First-principles data

compound  space group  system  method  remark  result
ordered Sc₀.₅In₀.₅N  Pmma, No. 51  -  GGA-PBEsol  doubtful  hole effective mass (harmonic mean over directions) 0.518 m0
HgGaTeI  P3m1, No. 156  atomically thin sheet, 2 layers  rVV10  -  hole effective mass (harmonic mean over directions) 2.144 m0
Ag2VPO6  C2/m  -  r2SCAN meta-GGA  doubtful  hole effective mass (harmonic mean over directions) 3.076 m0
CsCuS  Cmcm, No. 63  -  GGA-PBEsol  doubtful  hole effective mass (harmonic mean over directions) 0.515 m0
AgAuHgO₄  P1̄, No. 2  -  r2SCAN meta-GGA  doubtful  hole effective mass (harmonic mean over directions) 2.186 m0
RbSeS₂  P1, No. 1  -  optB88-vdW  -  hole effective mass (harmonic mean over directions) 0.975 m0
Ag₂TeI₆  R3̄, No. 148  -  r²SCAN+rVV10  -  hole effective mass (harmonic mean over directions) 0.781 m0
Ba2Sn3O8  C2/m  -  r2SCAN meta-GGA  -  hole effective mass (harmonic mean over directions) 2.167 m0; median optical transition energy 9.479 eV
MgCu₂SiS₄  I4̄2m, No. 121  -  MS1  -  hole effective mass (harmonic mean over directions) 0.787 m0
Pb₄CdS₅  Immm, No. 71  -  r2SCAN meta-GGA  -  hole effective mass (harmonic mean over directions) 0.320 m0
ordered RaI₀.₅Br₃.₅  P1, No. 1  -  r2SCAN meta-GGA  doubtful  hole effective mass (harmonic mean over directions) 1.622 m0
RbZnInAs₂  C2/m, No. 12  -  GGA-PBEsol  -  hole effective mass (harmonic mean over directions) 0.581 m0
AgAlSTe  Cc, No. 9  -  rMS-RPBEl  doubtful  hole effective mass (harmonic mean over directions) 0.420 m0
Sc₂Ag₂CrW₃O₁₆  P4̄m2, No. 115  -  MS0  -  hole effective mass (harmonic mean over directions) 2.195 m0
CaPbSn₂S₄  Imma, No. 74  -  r2SCAN meta-GGA  doubtful: the gap is so narrow that the bands may be inverted  hole effective mass (harmonic mean over directions) 0.077 m0
BaSr4Ta4O15  P3m1  -  GGA-PBEsol  -  hole effective mass (harmonic mean over directions) 1.489 m0